Relaxed structures from a DFT study of Ir(acac)2 adsorbed on Ir(100)

They can include metastable forms and reference structures, such as a clean host or a free molecule. Learned potentials proposed many of the starting structures, and made any amorphous part.

A slab (C10H14Ir126O4), relaxed in rev-vdW-DF2 with the first 75 atoms held:
154
Lattice="13.643 0 0 0 13.643 0 0 0 25" pbc="T T F"
Ir 0 0 6
Ir 2.729 0 6
Ir 5.457 0 6
Ir 8.186 0 6
Ir 10.914 0 6
Ir 0 2.729 6
Ir 2.729 2.729 6
Ir 5.457 2.729 6
Ir 8.186 2.729 6
Ir 10.914 2.729 6
Ir 0 5.457 6
Ir 2.729 5.457 6
Ir 5.457 5.457 6
Ir 8.186 5.457 6
Ir 10.914 5.457 6
Ir 0 8.186 6
Ir 2.729 8.186 6
Ir 5.457 8.186 6
Ir 8.186 8.186 6
Ir 10.914 8.186 6
Ir 0 10.914 6
Ir 2.729 10.914 6
Ir 5.457 10.914 6
Ir 8.186 10.914 6
Ir 10.914 10.914 6
Ir 1.364 1.364 7.929
Ir 4.093 1.364 7.929
Ir 6.822 1.364 7.929
Ir 9.55 1.364 7.929
Ir 12.279 1.364 7.929
Ir 1.364 4.093 7.929
Ir 4.093 4.093 7.929
Ir 6.822 4.093 7.929
Ir 9.55 4.093 7.929
Ir 12.279 4.093 7.929
Ir 1.364 6.822 7.929
Ir 4.093 6.822 7.929
Ir 6.822 6.822 7.929
Ir 9.55 6.822 7.929
Ir 12.279 6.822 7.929
Ir 1.364 9.55 7.929
Ir 4.093 9.55 7.929
Ir 6.822 9.55 7.929
Ir 9.55 9.55 7.929
Ir 12.279 9.55 7.929
Ir 1.364 12.279 7.929
Ir 4.093 12.279 7.929
Ir 6.822 12.279 7.929
Ir 9.55 12.279 7.929
Ir 12.279 12.279 7.929
Ir 0 0 9.859
Ir 2.729 0 9.859
Ir 5.457 0 9.859
Ir 8.186 0 9.859
Ir 10.914 0 9.859
Ir 0 2.729 9.859
Ir 2.729 2.729 9.859
Ir 5.457 2.729 9.859
Ir 8.186 2.729 9.859
Ir 10.914 2.729 9.859
Ir 0 5.457 9.859
Ir 2.729 5.457 9.859
Ir 5.457 5.457 9.859
Ir 8.186 5.457 9.859
Ir 10.914 5.457 9.859
Ir 0 8.186 9.859
Ir 2.729 8.186 9.859
Ir 5.457 8.186 9.859
Ir 8.186 8.186 9.859
Ir 10.914 8.186 9.859
Ir 0 10.914 9.859
Ir 2.729 10.914 9.859
Ir 5.457 10.914 9.859
Ir 8.186 10.914 9.859
Ir 10.914 10.914 9.859
Ir 1.377 1.357 11.791
Ir 4.101 1.361 11.803
Ir 6.819 1.365 11.809
Ir 9.538 1.368 11.794
Ir 12.276 1.359 11.786
Ir 1.375 4.094 11.806
Ir 4.1 4.089 11.806
Ir 6.824 4.092 11.809
Ir 9.554 4.108 11.82
Ir 12.277 4.088 11.807
Ir 1.354 6.819 11.842
Ir 4.094 6.819 11.803
Ir 6.826 6.818 11.806
Ir 4.085 9.548 11.806
Ir 12.29 9.546 11.824
Ir 6.813 9.554 11.801
Ir 9.542 9.554 11.806
Ir 1.364 12.264 11.82
Ir 4.091 12.278 11.809
Ir 6.816 12.283 11.808
Ir 9.537 12.289 11.805
Ir 12.28 12.287 11.803
Ir 9.571 6.84 11.854
Ir 12.272 6.823 11.851
Ir 1.345 9.538 11.856
Ir 0.004 0.017 13.606
Ir 2.731 0 13.628
Ir 5.456 0 13.63
Ir 8.184 0.004 13.627
Ir 10.91 0.017 13.612
Ir 0.015 2.686 13.595
Ir 2.737 2.721 13.623
Ir 5.458 2.727 13.629
Ir 8.185 2.73 13.627
Ir 10.909 2.697 13.613
Ir 2.758 5.451 13.627
Ir 5.464 5.457 13.627
Ir 8.178 5.456 13.638
Ir 2.753 8.181 13.636
Ir 5.456 8.186 13.625
Ir 8.157 8.192 13.629
Ir 2.749 10.914 13.633
Ir 5.454 10.915 13.628
Ir 8.167 10.918 13.623
Ir 10.905 10.953 13.642
Ir 0.024 5.403 13.684
Ir 10.937 5.383 13.719
Ir 0.009 8.158 13.711
Ir 10.846 8.244 13.705
Ir -0.001 10.946 13.711
C 13.128 4.846 15.725
O 11.3 9.134 15.712
C 11.386 10.545 15.671
C 12.764 11.152 15.728
H 13.188 3.748 15.816
C 11.697 5.293 15.825
H 12.666 12.234 15.881
O 11.474 6.602 16.081
Ir 12.874 7.98 16.108
H 10.855 3.351 16.321
H 1.85 3.73 16.355
C 0.585 5.475 16.44
C 0.294 10.641 16.407
H 9.386 10.714 16.478
H 1.245 12.583 16.481
H 9.749 4.73 16.582
H 10.338 12.223 16.557
C 10.793 4.399 16.655
O 0.645 6.719 16.733
O 0.508 9.406 16.676
C 10.388 11.13 16.656
H 2.318 11.195 16.855
C 1.693 4.622 16.978
H 2.624 5.199 17.047
C 1.303 11.601 16.968
H 11.115 4.459 17.712
H 10.7 10.873 17.685
H 1.412 4.289 17.993
H 1.101 11.722 18.047

A slab (C10H14Ir126O4), relaxed in rev-vdW-DF2 with the first 75 atoms held:
154
Lattice="13.643 0 0 0 13.643 0 0 0 25" pbc="T T F"
Ir 0 0 6
Ir 2.729 0 6
Ir 5.457 0 6
Ir 8.186 0 6
Ir 10.914 0 6
Ir 0 2.729 6
Ir 2.729 2.729 6
Ir 5.457 2.729 6
Ir 8.186 2.729 6
Ir 10.914 2.729 6
Ir 0 5.457 6
Ir 2.729 5.457 6
Ir 5.457 5.457 6
Ir 8.186 5.457 6
Ir 10.914 5.457 6
Ir 0 8.186 6
Ir 2.729 8.186 6
Ir 5.457 8.186 6
Ir 8.186 8.186 6
Ir 10.914 8.186 6
Ir 0 10.914 6
Ir 2.729 10.914 6
Ir 5.457 10.914 6
Ir 8.186 10.914 6
Ir 10.914 10.914 6
Ir 1.364 1.364 7.929
Ir 4.093 1.364 7.929
Ir 6.822 1.364 7.929
Ir 9.55 1.364 7.929
Ir 12.279 1.364 7.929
Ir 1.364 4.093 7.929
Ir 4.093 4.093 7.929
Ir 6.822 4.093 7.929
Ir 9.55 4.093 7.929
Ir 12.279 4.093 7.929
Ir 1.364 6.822 7.929
Ir 4.093 6.822 7.929
Ir 6.822 6.822 7.929
Ir 9.55 6.822 7.929
Ir 12.279 6.822 7.929
Ir 1.364 9.55 7.929
Ir 4.093 9.55 7.929
Ir 6.822 9.55 7.929
Ir 9.55 9.55 7.929
Ir 12.279 9.55 7.929
Ir 1.364 12.279 7.929
Ir 4.093 12.279 7.929
Ir 6.822 12.279 7.929
Ir 9.55 12.279 7.929
Ir 12.279 12.279 7.929
Ir 0 0 9.859
Ir 2.729 0 9.859
Ir 5.457 0 9.859
Ir 8.186 0 9.859
Ir 10.914 0 9.859
Ir 0 2.729 9.859
Ir 2.729 2.729 9.859
Ir 5.457 2.729 9.859
Ir 8.186 2.729 9.859
Ir 10.914 2.729 9.859
Ir 0 5.457 9.859
Ir 2.729 5.457 9.859
Ir 5.457 5.457 9.859
Ir 8.186 5.457 9.859
Ir 10.914 5.457 9.859
Ir 0 8.186 9.859
Ir 2.729 8.186 9.859
Ir 5.457 8.186 9.859
Ir 8.186 8.186 9.859
Ir 10.914 8.186 9.859
Ir 0 10.914 9.859
Ir 2.729 10.914 9.859
Ir 5.457 10.914 9.859
Ir 8.186 10.914 9.859
Ir 10.914 10.914 9.859
Ir 1.372 1.382 11.832
Ir 4.084 1.374 11.826
Ir 6.821 1.362 11.806
Ir 9.548 1.36 11.803
Ir 12.28 1.364 11.813
Ir 1.369 4.09 11.835
Ir 4.081 4.087 11.822
Ir 6.82 4.088 11.805
Ir 9.554 4.097 11.812
Ir 12.278 4.081 11.801
Ir 1.358 6.825 11.804
Ir 4.099 6.829 11.793
Ir 6.82 6.825 11.802
Ir 9.551 6.828 11.809
Ir 12.273 6.827 11.79
Ir 6.828 9.549 11.811
Ir 9.557 9.543 11.826
Ir 12.277 9.538 11.834
Ir 1.369 9.551 11.812
Ir 4.099 9.553 11.806
Ir 1.367 12.278 11.801
Ir 4.099 12.278 11.802
Ir 6.829 12.273 11.802
Ir 9.552 12.275 11.809
Ir 12.277 12.276 11.804
Ir 13.638 0.002 13.624
Ir 5.473 2.729 13.619
Ir 8.19 2.723 13.624
Ir 10.912 2.708 13.622
Ir 5.447 5.466 13.619
Ir 8.163 5.457 13.619
Ir 2.76 8.18 13.619
Ir 5.465 8.188 13.629
Ir 8.182 8.184 13.635
Ir 0.003 10.936 13.622
Ir 2.735 10.909 13.624
Ir 5.461 10.917 13.629
Ir 8.191 10.911 13.629
Ir 10.919 10.915 13.637
Ir 2.729 13.611 13.611
Ir 5.464 13.637 13.622
Ir 8.187 13.641 13.627
Ir 10.915 13.635 13.63
Ir 13.633 2.74 13.683
Ir 10.819 5.436 13.652
Ir 0.002 5.459 13.683
Ir 2.745 5.49 13.659
Ir 10.965 8.142 13.724
Ir 0.038 8.206 13.675
Ir 2.753 2.663 13.912
O 12.074 5.843 15.226
Ir 1.345 4.259 15.424
C 11.855 7.209 15.541
C 13.172 7.896 15.747
H 3.892 1.205 16.016
C 3.194 2.05 15.989
H 13.041 8.916 16.136
H 9.925 6.808 16.445
C 0.651 7.229 16.445
H 5.827 2.631 16.506
H 1.946 13.257 16.499
C 1.903 1.735 16.645
C 3.782 3.278 16.57
O 0.781 5.989 16.637
O 0.997 2.6 16.75
O 3.093 4.325 16.685
C 10.861 7.331 16.684
H 1.668 9.141 16.656
H 2.686 7.684 16.942
H 10.635 8.387 16.885
C 5.167 3.25 17.134
C 1.688 8.126 17.073
H 5.57 4.266 17.216
C 1.7 0.385 17.25
H 0.663 0.265 17.586
H 11.304 6.88 17.591
H 2.392 0.246 18.097
H 5.132 2.79 18.138
H 1.486 8.178 18.157

A slab (C10H14Ir126O4), relaxed in rev-vdW-DF2 with the first 75 atoms held:
154
Lattice="13.643 0 0 0 13.643 0 0 0 25" pbc="T T F"
Ir 0 0 6
Ir 2.729 0 6
Ir 5.457 0 6
Ir 8.186 0 6
Ir 10.914 0 6
Ir 0 2.729 6
Ir 2.729 2.729 6
Ir 5.457 2.729 6
Ir 8.186 2.729 6
Ir 10.914 2.729 6
Ir 0 5.457 6
Ir 2.729 5.457 6
Ir 5.457 5.457 6
Ir 8.186 5.457 6
Ir 10.914 5.457 6
Ir 0 8.186 6
Ir 2.729 8.186 6
Ir 5.457 8.186 6
Ir 8.186 8.186 6
Ir 10.914 8.186 6
Ir 0 10.914 6
Ir 2.729 10.914 6
Ir 5.457 10.914 6
Ir 8.186 10.914 6
Ir 10.914 10.914 6
Ir 1.364 1.364 7.929
Ir 4.093 1.364 7.929
Ir 6.822 1.364 7.929
Ir 9.55 1.364 7.929
Ir 12.279 1.364 7.929
Ir 1.364 4.093 7.929
Ir 4.093 4.093 7.929
Ir 6.822 4.093 7.929
Ir 9.55 4.093 7.929
Ir 12.279 4.093 7.929
Ir 1.364 6.822 7.929
Ir 4.093 6.822 7.929
Ir 6.822 6.822 7.929
Ir 9.55 6.822 7.929
Ir 12.279 6.822 7.929
Ir 1.364 9.55 7.929
Ir 4.093 9.55 7.929
Ir 6.822 9.55 7.929
Ir 9.55 9.55 7.929
Ir 12.279 9.55 7.929
Ir 1.364 12.279 7.929
Ir 4.093 12.279 7.929
Ir 6.822 12.279 7.929
Ir 9.55 12.279 7.929
Ir 12.279 12.279 7.929
Ir 0 0 9.859
Ir 2.729 0 9.859
Ir 5.457 0 9.859
Ir 8.186 0 9.859
Ir 10.914 0 9.859
Ir 0 2.729 9.859
Ir 2.729 2.729 9.859
Ir 5.457 2.729 9.859
Ir 8.186 2.729 9.859
Ir 10.914 2.729 9.859
Ir 0 5.457 9.859
Ir 2.729 5.457 9.859
Ir 5.457 5.457 9.859
Ir 8.186 5.457 9.859
Ir 10.914 5.457 9.859
Ir 0 8.186 9.859
Ir 2.729 8.186 9.859
Ir 5.457 8.186 9.859
Ir 8.186 8.186 9.859
Ir 10.914 8.186 9.859
Ir 0 10.914 9.859
Ir 2.729 10.914 9.859
Ir 5.457 10.914 9.859
Ir 8.186 10.914 9.859
Ir 10.914 10.914 9.859
Ir 4.097 1.349 11.82
Ir 1.367 1.365 11.809
Ir 6.819 1.369 11.807
Ir 9.561 1.363 11.806
Ir 12.285 1.368 11.805
Ir 1.362 4.092 11.809
Ir 4.081 4.089 11.793
Ir 6.819 4.098 11.786
Ir 9.563 4.1 11.791
Ir 12.287 4.097 11.803
Ir 1.359 6.818 11.808
Ir 4.08 6.811 11.805
Ir 6.823 6.813 11.803
Ir 9.55 6.836 11.82
Ir 12.277 6.822 11.809
Ir 1.355 9.547 11.801
Ir 4.085 9.546 11.805
Ir 6.832 9.554 11.824
Ir 12.271 9.552 11.806
Ir 1.368 12.282 11.806
Ir 9.54 12.281 11.842
Ir 12.279 12.281 11.803
Ir 9.531 9.562 11.855
Ir 4.114 12.26 11.854
Ir 6.815 12.277 11.851
Ir 0.006 0 13.627
Ir 2.721 0.001 13.638
Ir 10.944 0.006 13.627
Ir 0.001 2.73 13.629
Ir 2.728 2.728 13.627
Ir 10.922 2.736 13.623
Ir 5.452 2.76 13.613
Ir 8.2 2.771 13.595
Ir 5.452 5.44 13.612
Ir 8.19 5.44 13.606
Ir -0.001 5.457 13.63
Ir 2.727 5.453 13.627
Ir 10.917 5.457 13.628
Ir 5.448 8.147 13.641
Ir 2.71 8.182 13.623
Ir 10.934 8.186 13.633
Ir 13.64 8.185 13.628
Ir -0.001 10.914 13.625
Ir 2.7 10.908 13.628
Ir 10.938 10.919 13.636
Ir 5.48 0.074 13.719
Ir 8.209 0.054 13.685
Ir 8.185 8.154 13.711
Ir 5.389 10.857 13.705
Ir 8.195 10.942 13.711
C 7.668 0.61 15.726
C 7.304 7.946 15.727
C 5.926 8.554 15.671
O 5.841 9.963 15.713
C 6.237 0.162 15.824
H 7.728 1.707 15.816
H 7.207 6.864 15.879
Ir 7.415 11.117 16.107
O 6.015 12.495 16.078
H 5.392 2.102 16.322
H 10.031 1.727 16.359
C 8.477 8.457 16.406
C 8.768 13.623 16.44
H 9.427 6.515 16.477
H 3.927 8.386 16.477
H 4.287 0.722 16.58
H 4.876 6.875 16.555
C 5.33 1.054 16.655
C 4.928 7.968 16.655
O 8.692 9.691 16.676
O 8.829 12.379 16.733
H 10.499 7.9 16.862
H 10.808 0.256 17.044
C 9.876 0.832 16.979
C 9.484 7.495 16.968
H 5.652 0.993 17.712
H 5.239 8.224 17.685
H 9.597 1.16 17.996
H 9.276 7.372 18.045

A slab (C10H14Ir126O4), relaxed in rev-vdW-DF2 with the first 75 atoms held:
154
Lattice="13.643 0 0 0 13.643 0 0 0 25" pbc="T T F"
Ir 0 0 6
Ir 2.729 0 6
Ir 5.457 0 6
Ir 8.186 0 6
Ir 10.914 0 6
Ir 0 2.729 6
Ir 2.729 2.729 6
Ir 5.457 2.729 6
Ir 8.186 2.729 6
Ir 10.914 2.729 6
Ir 0 5.457 6
Ir 2.729 5.457 6
Ir 5.457 5.457 6
Ir 8.186 5.457 6
Ir 10.914 5.457 6
Ir 0 8.186 6
Ir 2.729 8.186 6
Ir 5.457 8.186 6
Ir 8.186 8.186 6
Ir 10.914 8.186 6
Ir 0 10.914 6
Ir 2.729 10.914 6
Ir 5.457 10.914 6
Ir 8.186 10.914 6
Ir 10.914 10.914 6
Ir 1.364 1.364 7.929
Ir 4.093 1.364 7.929
Ir 6.822 1.364 7.929
Ir 9.55 1.364 7.929
Ir 12.279 1.364 7.929
Ir 1.364 4.093 7.929
Ir 4.093 4.093 7.929
Ir 6.822 4.093 7.929
Ir 9.55 4.093 7.929
Ir 12.279 4.093 7.929
Ir 1.364 6.822 7.929
Ir 4.093 6.822 7.929
Ir 6.822 6.822 7.929
Ir 9.55 6.822 7.929
Ir 12.279 6.822 7.929
Ir 1.364 9.55 7.929
Ir 4.093 9.55 7.929
Ir 6.822 9.55 7.929
Ir 9.55 9.55 7.929
Ir 12.279 9.55 7.929
Ir 1.364 12.279 7.929
Ir 4.093 12.279 7.929
Ir 6.822 12.279 7.929
Ir 9.55 12.279 7.929
Ir 12.279 12.279 7.929
Ir 0 0 9.859
Ir 2.729 0 9.859
Ir 5.457 0 9.859
Ir 8.186 0 9.859
Ir 10.914 0 9.859
Ir 0 2.729 9.859
Ir 2.729 2.729 9.859
Ir 5.457 2.729 9.859
Ir 8.186 2.729 9.859
Ir 10.914 2.729 9.859
Ir 0 5.457 9.859
Ir 2.729 5.457 9.859
Ir 5.457 5.457 9.859
Ir 8.186 5.457 9.859
Ir 10.914 5.457 9.859
Ir 0 8.186 9.859
Ir 2.729 8.186 9.859
Ir 5.457 8.186 9.859
Ir 8.186 8.186 9.859
Ir 10.914 8.186 9.859
Ir 0 10.914 9.859
Ir 2.729 10.914 9.859
Ir 5.457 10.914 9.859
Ir 8.186 10.914 9.859
Ir 10.914 10.914 9.859
Ir 1.372 1.361 11.793
Ir 4.093 1.363 11.802
Ir 6.825 1.372 11.839
Ir 9.541 1.383 11.824
Ir 12.268 1.368 11.833
Ir 1.367 4.096 11.808
Ir 4.098 4.097 11.8
Ir 6.844 4.078 11.828
Ir 9.566 4.101 11.826
Ir 12.285 4.084 11.794
Ir 1.361 6.829 11.806
Ir 4.092 6.825 11.806
Ir 6.803 6.831 11.782
Ir 9.55 6.832 11.797
Ir 12.277 6.826 11.794
Ir 1.356 9.541 11.823
Ir 4.084 9.548 11.808
Ir 6.811 9.549 11.799
Ir 9.541 9.547 11.803
Ir 12.283 9.537 11.825
Ir 1.359 12.269 11.799
Ir 4.09 12.268 11.797
Ir 6.823 12.289 11.814
Ir 9.54 12.29 11.827
Ir 12.271 12.274 11.815
Ir 0.029 2.713 13.608
Ir 2.735 2.724 13.623
Ir 5.444 2.733 13.623
Ir 2.75 5.457 13.619
Ir 5.466 5.466 13.619
Ir 2.727 8.184 13.633
Ir 5.448 8.189 13.627
Ir 8.15 8.177 13.614
Ir 2.72 10.911 13.626
Ir 5.451 10.912 13.627
Ir 8.177 10.875 13.622
Ir 10.913 10.907 13.621
Ir 13.637 10.912 13.636
Ir 0.019 13.626 13.619
Ir 2.722 13.639 13.621
Ir 5.418 13.63 13.619
Ir 10.911 0.005 13.676
Ir 0.092 5.435 13.652
Ir 8.161 5.5 13.668
Ir 10.941 5.478 13.65
Ir 13.589 8.143 13.731
Ir 10.874 8.204 13.675
Ir 8.152 13.517 13.732
Ir 10.971 2.683 13.826
Ir 8.187 2.849 13.784
O 12.494 5.845 15.243
O 8.077 1.284 15.311
Ir 9.629 4.279 15.387
C 12.691 7.213 15.553
C 8.951 0.335 15.734
C 10.417 0.544 15.687
C 11.362 7.883 15.755
C 10.956 1.945 15.9
H 13.017 1.241 16.052
H 11.482 8.905 16.143
H 10.935 13.437 16.307
C 10.214 7.229 16.417
C 12.34 1.962 16.538
H 12.781 2.968 16.49
H 0.984 6.854 16.464
O 10.128 2.808 16.601
O 10.048 5.984 16.596
H 9.221 9.152 16.613
C 0.036 7.358 16.7
H 7.329 12.9 16.665
H 8.938 12.124 16.817
C 8.401 13.083 16.813
H 8.177 7.717 16.897
H 0.241 8.418 16.9
C 9.182 8.138 17.034
H 12.23 1.686 17.603
H 13.245 6.899 17.607
H 8.555 13.576 17.79
H 9.379 8.19 18.12

A slab (C10H14Ir126O4), relaxed in rev-vdW-DF2 with the first 75 atoms held:
154
Lattice="13.643 0 0 0 13.643 0 0 0 25" pbc="T T F"
Ir 0 0 6
Ir 2.729 0 6
Ir 5.457 0 6
Ir 8.186 0 6
Ir 10.914 0 6
Ir 0 2.729 6
Ir 2.729 2.729 6
Ir 5.457 2.729 6
Ir 8.186 2.729 6
Ir 10.914 2.729 6
Ir 0 5.457 6
Ir 2.729 5.457 6
Ir 5.457 5.457 6
Ir 8.186 5.457 6
Ir 10.914 5.457 6
Ir 0 8.186 6
Ir 2.729 8.186 6
Ir 5.457 8.186 6
Ir 8.186 8.186 6
Ir 10.914 8.186 6
Ir 0 10.914 6
Ir 2.729 10.914 6
Ir 5.457 10.914 6
Ir 8.186 10.914 6
Ir 10.914 10.914 6
Ir 1.364 1.364 7.929
Ir 4.093 1.364 7.929
Ir 6.822 1.364 7.929
Ir 9.55 1.364 7.929
Ir 12.279 1.364 7.929
Ir 1.364 4.093 7.929
Ir 4.093 4.093 7.929
Ir 6.822 4.093 7.929
Ir 9.55 4.093 7.929
Ir 12.279 4.093 7.929
Ir 1.364 6.822 7.929
Ir 4.093 6.822 7.929
Ir 6.822 6.822 7.929
Ir 9.55 6.822 7.929
Ir 12.279 6.822 7.929
Ir 1.364 9.55 7.929
Ir 4.093 9.55 7.929
Ir 6.822 9.55 7.929
Ir 9.55 9.55 7.929
Ir 12.279 9.55 7.929
Ir 1.364 12.279 7.929
Ir 4.093 12.279 7.929
Ir 6.822 12.279 7.929
Ir 9.55 12.279 7.929
Ir 12.279 12.279 7.929
Ir 0 0 9.859
Ir 2.729 0 9.859
Ir 5.457 0 9.859
Ir 8.186 0 9.859
Ir 10.914 0 9.859
Ir 0 2.729 9.859
Ir 2.729 2.729 9.859
Ir 5.457 2.729 9.859
Ir 8.186 2.729 9.859
Ir 10.914 2.729 9.859
Ir 0 5.457 9.859
Ir 2.729 5.457 9.859
Ir 5.457 5.457 9.859
Ir 8.186 5.457 9.859
Ir 10.914 5.457 9.859
Ir 0 8.186 9.859
Ir 2.729 8.186 9.859
Ir 5.457 8.186 9.859
Ir 8.186 8.186 9.859
Ir 10.914 8.186 9.859
Ir 0 10.914 9.859
Ir 2.729 10.914 9.859
Ir 5.457 10.914 9.859
Ir 8.186 10.914 9.859
Ir 10.914 10.914 9.859
Ir 1.358 1.369 11.798
Ir 4.081 1.354 11.823
Ir 9.546 1.359 11.81
Ir 12.273 1.373 11.804
Ir 1.365 4.105 11.796
Ir 4.098 4.096 11.802
Ir 6.836 4.069 11.837
Ir 9.542 4.098 11.809
Ir 12.274 4.108 11.811
Ir 1.371 6.82 11.804
Ir 4.093 6.817 11.805
Ir 6.821 6.819 11.796
Ir 9.549 6.831 11.8
Ir 12.283 6.825 11.809
Ir 1.382 9.543 11.794
Ir 4.095 9.551 11.808
Ir 6.815 9.558 11.815
Ir 9.559 9.551 11.808
Ir 12.284 9.554 11.801
Ir 1.369 12.27 11.814
Ir 4.093 12.278 11.805
Ir 6.826 12.277 11.805
Ir 9.57 12.275 11.831
Ir 12.269 12.288 11.807
Ir 6.805 1.361 11.855
Ir 0.009 2.735 13.61
Ir 5.422 2.733 13.642
Ir 2.718 2.751 13.623
Ir -0.001 5.458 13.626
Ir 2.726 5.46 13.628
Ir 5.457 5.456 13.628
Ir 8.185 5.488 13.625
Ir 10.91 5.483 13.621
Ir 0.015 8.191 13.614
Ir 2.732 8.183 13.63
Ir 5.461 8.167 13.619
Ir 8.189 8.187 13.627
Ir 10.921 8.201 13.625
Ir 8.204 10.895 13.626
Ir 8.166 13.604 13.617
Ir 2.682 0.036 13.665
Ir 5.439 0.023 13.702
Ir 13.629 0.054 13.652
Ir 8.169 2.715 13.713
Ir 10.893 2.754 13.654
Ir 0.01 10.84 13.669
Ir 5.479 10.829 13.677
Ir 2.764 10.947 13.698
Ir 10.94 10.92 13.698
Ir 10.863 0.035 13.809
O 4.985 12.136 15.224
Ir 12.475 12.275 15.361
C 3.6 11.83 15.525
O 8.766 2.475 15.608
C 10.142 2.441 15.657
C 2.893 13.137 15.744
C 10.762 1.072 15.766
H 11.835 1.188 15.988
H 3.566 0.268 16.147
C 1.546 13.251 16.324
H 1.583 1.784 16.367
H 10.296 4.469 16.39
H 4.148 9.933 16.421
O 0.74 12.272 16.43
H 8.127 13.56 16.398
C 10.681 3.47 16.64
H 11.779 3.498 16.632
C 10.246 13.62 16.595
C 3.549 10.822 16.66
H 2.51 10.518 16.845
O 11.034 12.642 16.832
C 1.201 0.935 16.951
H 0.117 1.032 17.089
C 8.886 13.597 17.203
H 3.952 11.291 17.576
H 10.334 3.21 17.658
H 8.689 0.881 17.762
H 8.776 12.714 17.844
H 1.677 0.964 17.948
